First-principles data

Task: estimate the r²SCAN+rVV10+SOC result for Ga substituting for Al (site 6 of 6) in PtNiCu2Al6 (P3m1) (1 in 24) (remark: doubtful).
Answer: average DOS within approximately ±0.4 eV of the Fermi level 0.185 states/eV per atom

Task: estimate the HSE12 result for cubic YMnNi$_4$ (F-43m, No. 216).
Answer: average DOS within approximately ±0.4 eV of the Fermi level 0.381 states/eV per atom, spin polarisation in the vicinity of the Fermi level -27.95 % and maximum atom-resolved spin moment 4.457 μ_B

Task: estimate the DFT-r2SCAN result for Li substituting for Cu (14-fold site) in Cu17In2 (R-3m) (1 in 34).
Answer: average DOS within approximately ±0.4 eV of the Fermi level 0.329 states/eV per atom

Task: estimate the DFT-r2SCAN result for an Y atom occupying a Zr lattice site ($\mathrm{Y_{Zr}}$) (site 3 of 3) in tetragonal Zr$_5$Ru (P4/mmm, No. 123) (1 of 20 replaced).
Answer: average DOS within approximately ±0.4 eV of the Fermi level 1.079 states/eV per atom

Task: estimate the r²SCAN+SOC result for orthorhombic La$_2$Rh$_4$ZnGe$_3$ (C222, No. 21).
Answer: average DOS within approximately ±0.4 eV of the Fermi level 0.578 states/eV per atom

Q: What does DFT (LDA) give for UFe2Si2 (I4/mmm)?
A: The average DOS within approximately ±0.4 eV of the Fermi level is 1.260 states/eV per atom and the maximum atom-resolved spin moment is 0.000 μ_B.

Task: estimate the DFT-PBEsol result for a B atom occupying a C lattice site ($\mathrm{B_{C}}$) in rhombohedral Hf$_2$ZrC$_2$ (R-3m, No. 166) (1 of 14 replaced).
Answer: average DOS within approximately ±0.4 eV of the Fermi level 0.490 states/eV per atom

Task: estimate the DFT-r2SCAN result for a Ga atom occupying a Zn lattice site ($\mathrm{Ga_{Zn}}$) in rhombohedral Ti$_2$Pt$_3$Zn$_2$ (R-3m, No. 166) (1 of 8 replaced).
Answer: average DOS within approximately ±0.4 eV of the Fermi level 0.530 states/eV per atom

Task: estimate the mBEEF result for monoclinic La$_2$MoSTe$_4$ (Pm, No. 6).
Answer: average DOS within approximately ±0.4 eV of the Fermi level 0.627 states/eV per atom

Task: estimate the DFT-PBEsol result for a Mo atom occupying a Mn lattice site ($\mathrm{Mo_{Mn}}$) in tetragonal CrMnPd$_6$ (P4/mmm, No. 123) (1 of 4 replaced).
Answer: average DOS within approximately ±0.4 eV of the Fermi level 1.041 states/eV per atom, spin polarisation in the vicinity of the Fermi level 43.01 %, net magnetic moment of the simulation cell (spin only) 23.26 μ_B and maximum atom-resolved spin moment 3.917 μ_B

Q: What does DFT-r2SCAN give for tetragonal La$_4$Y$_4$BiSb$_3$ (I4mm, No. 107)?
A: The average DOS within approximately ±0.4 eV of the Fermi level is 0.901 states/eV per atom, the Voigt–Reuss–Hill shear modulus is 34.56 GPa, the E$_{Hill}$ is 86.63 GPa, the ΔE$_{mix}$ vs. P4/nmm LaYBi and P4/nmm LaYSb is 1.109 meV/atom, the ν (Hill average) is 0.253 and the speed of sound (longitudinal, polycrystalline) is 4.021 km/s.

Q: What does HSE12 give for a neutral vacant S site ($\mathrm{Va_{S}}$) (site 2 of 2) in monoclinic Zr$_2$S$_3$ (C2/m, No. 12) (30-atom simulation cell)?
A: The average DOS within approximately ±0.4 eV of the Fermi level is 0.253 states/eV per atom.

Task: estimate the r²SCAN+SOC result for a neutral vacant Pd site ($\mathrm{Va_{Pd}}$) in tetragonal Mg$_2$Pd (I4$_1$/amd, No. 141) (48-atom simulation cell).
Answer: average DOS within approximately ±0.4 eV of the Fermi level 0.379 states/eV per atom

Q: What does DFT-r2SCAN give for a sheet of PdSnSe3 (remark: doubtful: the average over energy may be far from the value at the Fermi level itself, and can even change the other way)?
A: The average DOS within approximately ±0.4 eV of the Fermi level is 0.427 states/eV per atom.

Task: estimate the GAM result for monoclinic Ba$_2$ZnAgPb$_2$ (C2/m, No. 12).
Answer: average DOS within approximately ±0.4 eV of the Fermi level 0.711 states/eV per atom

Q: What does DFT-r2SCAN give for the neutral N interstitial ($\mathrm{N_{i}}$) in tetragonal WRu$_2$Ni (P4/mmm, No. 123) (32-atom simulation cell)?
A: The average DOS within approximately ±0.4 eV of the Fermi level is 0.687 states/eV per atom.